Formula, Space group, System, Theory, Remark, Result
amorphous InGaZnO4 with a low mass density of 4.75 g cm⁻³, -, "O atom (bonded to 1 In and 3 Zn; 3.09 Å from the defect) at interstitial H (charge -1; as H on metal; nearest metals In at 1.9 Å, In at 1.9 Å, Ga at 3.2 Å, Ga at 3.2 Å and Zn at 3.3 Å)", r²SCAN, "not checked against measurements; a learned potential made the glass; usually not the lowest form at this charge; includes a lasting rearrangement of the glass; without the cell's charged background, about 0.2 eV higher per unit of positive charge; with the core hole its sign may differ", initial-state oxygen 1s core-electron binding energy minus its mean value in the film without defects -0.37 eV; initial-state O 1s core-level shift (CLS) from the same atom's binding energy in the pristine structure -0.18 eV
gas-phase dissociation BH2(NHMe) → BH(NHMe) + H, -, -, PBE0-D3(BJ)//ωB97X-D3(BJ), not checked against measurements, dissociation energy at 0 K 4.34 eV
single-atom Au on a free-standing graphene monolayer with a C divacancy, -, -, rev-vdW-DF2 on r²SCAN+rVV10 geometries, the same calculation in r2SCAN+rVV10 missed its lab check, "adsorption energy at the most stable site, relative to the isolated atom (positive = bound) 4.19 eV; energy at the top of the pass-through barrier, relative to the atom far from the sheet -4.19 eV; ΔE at the most stable site, relative to an adatom on the defect-free sheet -3.81 eV; E_TS for penetration vs. adatom on the pristine sheet -3.81 eV"
β-Si3N4(10-10) with NH2 and NH coverages of 4.5 and 4.5 nm⁻², -, "etch step (*N)3Si(NH2) + HF(g) + HF(g) → (*N)2SiF(NH2) + *NH + HF(g) (HF breaking the Si-N back bond, with a second HF as the proton's relay), periodic slab with a lateral area of 1.32 nm²", r²SCAN+rVV10, -, zero-point contribution to ΔE_rxn from separated reactants to separated products 0.11 eV
Co_3 cluster on the clean RuO2(110) surface, -, lowest-energy structure lying parallel to the surface, PBEsol, the slab's magnetism may be an artefact, "shortest Co-Co distance in the cluster 2.16 Å; minimum distance to surface O atoms 1.85 Å; Σq_Bader over the cluster atoms 1.57 e; net Hirshfeld spin moment of the cluster 6.1 Bohr magnetons; E_adh (vs. isolated cluster at its as-adsorbed geometry, positive if bound) 8.07 eV"
m-hafnia, -, "nitrogen incorporated on the oxygen sublattice, 3-fold Hf-coordinated O site, mean distance 2.08 Å, total magnetic moment 1 μB for q = +4 and 0 μB for q = +3, metastable configuration for q = +4", HISS, "it has rearranged away from the named sites; one charge is never the lowest (negative U); such barriers missed their lab check, and real ones can be far lower", "ΔE_b for electron capture, q = +4 (classical, from potential energy curves along the configuration coordinate) 2.42 eV; Marcus-theory energy barrier to electron capture, initial charge +4 1.92 eV"
oxidative-addition channel of the gas-phase Ir(acac)(CO) + NH3 reaction leading to IrH(acac)(NH2)(CO), -, acac: acetylacetonate, transition-state theory with Eckart tunneling on r²SCAN-D4//ωB97X-D3(BJ), "the same calculation in ωB97M-V missed its lab check on rates; in ωB97M-V at 300 °C it's limited by collisions, so only an upper bound; overstated, as the saddle lies below the reactants; may be far slower at low pressure; the pair may be trapped as a complex", "log10 k at 100 °C (high-pressure limit, k in cm³ molecule⁻¹ s⁻¹) -9.3; log10 k at 200 °C (high-pressure limit, k in cm³ molecule⁻¹ s⁻¹) -9.2; log10 k at 300 °C (high-pressure limit, k in cm³ molecule⁻¹ s⁻¹) -9.2; log10 k at 400 °C (high-pressure limit, k in cm³ molecule⁻¹ s⁻¹) -9.1"
aluminum phosphide (AlP), F-43m, "In_Al at the (111) intrinsic stacking fault, charge state 0, relative to its bulk site", PBEsol on rescaled r²SCAN geometries (VASP), not checked against measurements, "site energy ΔE in a hexagonal (h) stacking environment, 0.4 Å from the centre of the planar defect towards the cation-terminated face -0.009 eV; relative energy of the site in a hexagonally stacked layer 2.8 Å from the fault centre towards the anion-terminated face -0.015 eV"
gallium arsenide (GaAs), -, "arsenic-site vacancy complexed with nitrogen incorporated on the arsenic sublattice, charge 0, spin 1/2, about C1 symmetry, nucleus: Ga with 4 As at 2.45 to 2.46 Å, 4.08 Å from the atom with the most spin", PBEsol on HSE06 geometries, this charge is never the stable one; the isotropic part lacks core polarization, ⁶⁹Ga isotropic hyperfine coupling 77.2 MHz; ⁶⁹Ga anisotropic hyperfine parameter b (A∥ = a + 2b) 4.55 MHz
bare TiN(100) surface, -, "Si atom (bonded to O and 3 C) of intact adsorbed SiMe3(OMe), at a coverage of 0.86/nm²", r²SCAN on r²SCAN+rVV10 geometries, the hole is probably overscreened in this small cell, "final-state Bader charge of Si, including the core-hole charge 2.16 e; ΔN_Bader of the adsorbate (core-hole state minus ground state, overestimates charge transfer) 0.58"
decomposition of adsorbed CHCC to adsorbed CH and adsorbed C2 on Co/Si-terminated CoSi(100), -, -, harmonic transition-state theory on RPBE//rev-vdW-DF2, -, "200 °C forward rate constant, log10(k/s⁻¹) -4.8; 300 °C forward rate constant, log10(k/s⁻¹) -1.7; 400 °C forward rate constant, log10(k/s⁻¹) 0.6; log10(k_rev/s⁻¹) at 300 °C, per site at unit coverages 2.8"
"e + Co(SiCl3)(CO)4 → CO + Co(SiCl3)(CO)3+ + 2e (dissociative ionization, gas phase)", -, -, r²SCAN-D4//ωB97X-D3(BJ), not checked against measurements; the double hybrid and the other functionals disagree, minimum energy thermochemically required for the reaction at 0 K 9.64 eV
alpha-quartz silica, P3_221, "fluorine interstitial complexed with tin incorporated on the silicon sublattice, charge 0, spin 1/2, about C1 symmetry, nucleus: Si with 4 O at 1.60 to 1.62 Å, 3.81 Å from the atom with the most spin", HSE06, "HSE06, which gave the structure, may spread the hole too far; the isotropic part lacks core polarization", ²⁹Si isotropic hyperfine coupling constant 0.34 MHz; anisotropic ²⁹Si hyperfine constant b (A∥ = a + 2b) -0.37 MHz
Re(0001) + 1.0 F nm⁻² (terrace), -, "etch step *Re + *F → ReF(g) (the Re is an adatom, and takes F from the terrace), lateral cell area of 1.05 nm²", RPBE//r²SCAN+rVV10, not checked against measurements; a higher saddle may lie on the way; the open-shell product is less sure, overall barrier including desorption (largest rise from any state to a later one) 6.44 eV
In-Zn-O in the amorphous phase (In:Zn at. ratio 1:1), -, "O atom (neighbours In at 2.05 Å (which has 4 O), Zn at 2.10 Å (4 O), Zn at 2.11 Å (4 O), In at 2.19 Å (5 O); 2.87 Å from the defect) at an O vacancy (charge +1; the missing O was bonded to 4 In; nearest metals In at 2.1 Å, In at 2.3 Å, In at 2.4 Å, In at 2.4 Å and Zn at 3.3 Å)", HSE06 on r²SCAN geometries, not checked against measurements; a learned potential made the glass; it may ionize in a larger cell; this form is never the stable one in HSE06, ¹⁷O isotropic hfcc -38.8 MHz; ¹⁷O hyperfine principal value (smallest in magnitude) -32.3 MHz; ¹⁷O hyperfine principal value (intermediate in magnitude) -32.6 MHz; oxygen-17 principal hyperfine parameter A of largest magnitude -51.6 MHz
bare Ru(0001), -, "reaction HfCp(NMe2)3 → Hf(C5H5)(NMe2)2* + NMe2* (HfCp(NMe2)3 = (cyclopentadienyl)tris(dimethylamido)hafnium) at a full inhibitor layer of hexafluoroacetylacetone (enol) (bound by Hhfac → C5HO2F6* + ½ H2; 2.5 per nm²), 1.57 nm² cell, gas at 10 Pa", transition-state theory on r²SCAN+rVV10, "not checked against measurements; from a constrained structure, not a true saddle; the inhibitors move aside, over an unknown barrier; with estimated vibrations", log10(A / s⁻¹) for the reaction from the adsorbed state at 250 °C 8.4; log10[k(250 °C)/s⁻¹] for the adsorbed precursor state reacting -16.1
gaseous Ta(NtBu)Br3, -, name: tribromo(tert-butylimido)tantalum, r²SCAN-D4//ωB97X-D3(BJ), not checked against measurements, vertical IE 8.96 eV; adiabatic ionization potential 8.62 eV; vertical electron affinity 0.91 eV; AEA 1.26 eV; vertical electron detachment energy of the anion 1.70 eV
4H-silicon carbide, -, "boron incorporated on the carbon sublattice, C(k) site, total magnetization 1 μ_B (q = 0) and 0 μ_B (q = -1)", HISS, "from an extrapolated curve; such barriers missed their lab check, and real ones can be far lower", classical hole capture barrier at charge -1 from the configuration coordinate diagram 0.10 eV
single Au adatom on a free-standing pristine 1T-PtSe2 monolayer, -, transition-state structure for through-plane migration across the sheet, r²SCAN+rVV10, -, sheet distortion energy (E_dist) 4.41 eV
a-InGaZnO (In:Ga:Zn = 2:1:2), -, "O atom (bonded to 1 In, 2 Ga and 1 Zn; to 1 In and 2 Ga without the defect; 2.94 Å from the defect) at an O vacancy holding one H (charge +1; as H on metal; the missing O was bonded to 1 In and 2 Ga; nearest metals Ga at 2.1 Å, Ga at 2.4 Å, In at 2.7 Å, Zn at 3.2 Å and Zn at 3.2 Å)", LAK on r²SCAN geometries, such values missed their lab check; a learned potential made the glass, ¹⁷O quadrupole coupling C_Q (eQV_zz/h) 2.60 MHz
reaction CH3CH(CH3)NCHCNC(CH3)CH3* + O* → CH3CH(CH3)NCHCNC(CH2)CH3* + OH* on the Ni(111) surface, -, -, rev-vdW-DF2, not checked against measurements, reaction energy for separately adsorbed reactants and products 0.27 eV
bare RuAl(110), -, "surface Al atom (bonded to 6 Ru and 3 Al, and to F of the adsorbate; 0.1 Å above the adsorbate-free surface's top heavy atom) beside adsorbed atomic F, coverage 1.00 per nm²", PBEsol ΔSCF on r²SCAN+rVV10 geometries, "its lab check passed, but had no case like this; its calibration, in a metal, may not carry over", BE(Al 2p3/2) relative to the Fermi edge with single-line experimental calibration 72.34 eV
OH-terminated α-Al2O3(0001) with 15.3 bridging OH nm⁻², -, "band of the O-H stretch of OH bonded to two Al (the higher in wavenumber of 2 such; 3 modes per cell) at the reacting site before the step O-H* + SiMe3Cl → O-SiMe3* + HCl, lateral cell size 1.4 nm²", rev-vdW-DF2, not checked against measurements, "infrared intensity I_⊥ (per cell, field perpendicular to the surface plane) 30 km/mol"
a-InGaZnO (In:Ga:Zn = 1:3:2), -, "O atom (bonded to 1 Ga and 3 Zn; 3.38 Å from the defect) at an O vacancy (charge 0; the missing O was bonded to 1 In, 1 Ga and 2 Zn; nearest metals Ga at 1.4 Å, Zn at 1.4 Å, In at 2.5 Å, Zn at 2.7 Å and Zn at 3.4 Å)", r²SCAN, such values missed their lab check; a learned potential made the glass, ¹⁷O quadrupole coupling C_Q (eQV_zz/h) 3.20 MHz; quadrupolar asymmetry parameter η_Q 0.82
Ni(CH2CHCH2)* + H* → Ni* + CH3CHCH2* over the Al/Ni-terminated NiAl (110) surface, -, -, optB88-vdW//rev-vdW-DF2, this method puts whole depositions too far uphill, reaction energy for separately adsorbed reactants and products 0.65 eV
Si(001)-(2×1) with all other surface sites capped by Cl, -, "reaction H2Se(g) → SeH* + H* (dissociative adsorption) at the two atoms of one dimer (bare Si and bare Si), 2.36 nm² slab cell", RPBE//r²SCAN+rVV10, not checked against measurements, adsorption energy of the reactant before it reacts (negative values mean binding) -0.62 eV; product energy referenced to the separated reactants -2.15 eV
rutile TiO2, -, "(100) film strained 25% of the way to the lattice of MoO2, space group Pnnm, the ideal rutile cell's axes, single domain at 0 K and fixed strain", r²SCAN+rVV10 with PBEsol's Born charges and ε∞, this method missed its lab check; undoped rutile TiO2 comes out much too soft, through-thickness large-signal dielectric constant κ for a ±1 MV/cm field swing 179; out-of-plane ΔP at 1 MV/cm 15.78 μC/cm²; stored energy density at an out-of-plane field of 1 MV/cm 7.37 J/cm³
rutile TiO2 with 2 In_Ti and 2 Li_i per 8-f.u. cell, -, "energetically most favorable arrangement found, stress-free (C2), referred to the ideal rutile cell with a ≤ b", LDA, not checked against measurements; undoped rutile TiO2 comes out much too soft; includes local shifts around the defects, mean Ti polar displacement along the a axis 0.000 Å; avg. Ti polar shift ∥ b 0.000 Å; average Ti polar off-centering along c 0.012 Å
zinc oxide (ZnO), -, "yttrium incorporated on the zinc sublattice, +1 charge state, excluding phonon scattering by free carriers, isotropic average", r²SCAN + T-matrix and Boltzmann transport, this method missed its lab check on dopants that give free carriers; the defect's scattering is probably a little low, lattice thermal conductivity (LTC) with 1 × 10^17 defects/cm^3 at room temperature 48.0 W/(m K); phononic thermal conductivity at room temperature with 1 × 10¹⁸ defects per cubic centimeter 47.4 W/(m K); lattice heat conductivity for 1 × 10¹⁹ defects per cubic centimeter at room temperature 43.6 W/(m K); κ_L at room temperature with 1 × 10²⁰ defects/cm³ 30.8 W/(m K); 300 K lattice thermal conductivity at a defect density of 1E21 cm-3 13.4 W/(m K)
inward migration of boron at the Al/Sc-terminated (111) surface of Al3Sc, -, "B coverage 1.1 × 10¹⁴ cm⁻², on-surface → subsurface (to 2.15 Å depth), lowest-energy site for each", r²SCAN+rVV10 + harmonic transition-state theory on rescaled rev-vdW-DF2 geometries and vibrations, not checked against measurements, log₁₀[k(200 °C)/s⁻¹] 3.9; log₁₀[k(300 °C)/s⁻¹] 5.6; log₁₀[k(400 °C)/s⁻¹] 6.8
"SnO2:Br (P42/mnm, 2.08% of the O sublattice, [Br] = 1.1×10²¹ cm⁻³)", -, "periodic array of neutral dopants, at the undoped r2SCAN lattice, site symmetry m, no spin-orbit coupling", HSE06 on r²SCAN geometries, "this method missed its lab check; another form is close in energy, and other methods may prefer it", "conductivity effective mass along c (pristine host, rigid-band model, same electron density) 0.338 m₀; rigid-band optical mass m*_opt perpendicular to c of the undoped crystal at matched electron density 0.416 m₀"
excess Cu atom in non-crystalline Ti42C17N41, -, "relaxed from the largest voids, site-averaged", PBEsol on r²SCAN geometries, not checked against measurements; a learned potential made the glass, solution energy referenced to bulk Cu 0.43 eV